Simulation summary

We ran DFT (r2SCAN) on Lu8O8H5F3 (R3m) and found that its energy of formation is -3.08 eV/atom.
When Bi4Te4SO (P2/m, No. 10) is calculated with SCAN+rVV10, the energy of formation is -0.26 eV/atom.
We ran RPA@r²SCAN on TaSrNO2 (I4cm, No. 108) and found that its energy of formation is -2.59 eV/atom.
When InGa6P4Sb3 (Cm) is calculated with DFT (r2SCAN), the energy of formation is -0.31 eV/atom.
We ran DFT (r2SCAN) on Hf2IrPd (C2/m) and found that its energy of formation is -0.89 eV/atom.
We ran hybrid DFT (HSE06) on Ga2Sr3P4 (C2/c, No. 15) and found that its energy of formation is -0.98 eV/atom.
We ran SCAN on a two-dimensional crystal of Bi3Sb3S4Te5 (P1, No. 1) (layer count 1) (remark: doubtful: it includes the strain energy of another functional's geometry) and found that its energy of formation is -0.14 eV/atom.
We ran PET-OMat-S (machine-learned potential) on Ni4Co2La3 (C2/m, No. 12) and found that its energy of formation is -0.23 eV/atom.
When WHf2Si2 (P4/mbm, No. 127) is calculated with OFR2, the energy of formation is -0.71 eV/atom.
When TiPt4Se5Te5 (P3m1) is calculated with rVV10, the energy of formation is -0.42 eV/atom.
We ran DFT (PBEsol) on AuNa5Br2Cl2 (C2/m, No. 12) and found that its energy of formation is -1.37 eV/atom.
When Ti3Rh6FeCo2 (C2/m) is calculated with DFT (PBEsol) (remark: not the ground state), the energy of formation is -0.50 eV/atom.
We ran PBEsol+D3(BJ) on BiSb5SeTe8 (Cm, No. 8) (remark: doubtful: it includes the strain energy of another functional's geometry) and found that its energy of formation is -0.11 eV/atom.
We ran DFT (LDA) on In3Ca4 (R-3, No. 148) (remark: doubtful: it includes the strain energy of another functional's geometry) and found that its energy of formation is -0.50 eV/atom.
We ran AM05 on Mo10WTiTa4 (Cmmm, No. 65) (remark: doubtful: it includes the strain energy of another functional's geometry) and found that its energy of formation is -0.14 eV/atom.
We ran hybrid DFT (HSE06) on Yb4H4Br3Cl (I4mm) and found that its energy of formation is -1.48 eV/atom.
We ran r²SCAN+D3(BJ) on Hf2TiVTe8 (C2/m) and found that its energy of formation is -0.79 eV/atom.
We ran rVV10 on W5As4 (I4/m) (remark: doubtful: it includes the strain energy of another functional's geometry) and found that its energy of formation is 0.11 eV/atom.
When a two-dimensional crystal of Pt3CoSe8 (R-3m, No. 166) (layer count 1) is calculated with hybrid DFT (HSE06) (remark: doubtful: it includes the strain energy of another functional's geometry), the energy of formation is -0.40 eV/atom.
When AlIn2As3 (Cmc21, No. 36) is calculated with DFT (r2SCAN), the energy of formation is -0.46 eV/atom.
We ran HSE06+D3(BJ) on Ag2BrCl3 (Pm, No. 6) (remark: doubtful: it includes the strain energy of another functional's geometry) and found that its energy of formation is -0.32 eV/atom.
We ran DFT (PBEsol) on CuGe4 (P3121, No. 152) and found that its energy of formation is 0.15 eV/atom.
We ran DFT (r2SCAN) on AlPtMnTi (F-43m, No. 216) and found that its energy of formation is -0.73 eV/atom.
We ran rVV10 on a two-dimensional crystal of ReW2S3Se3 (Cm, No. 8) (layer count 1) and found that its energy of formation is -0.41 eV/atom.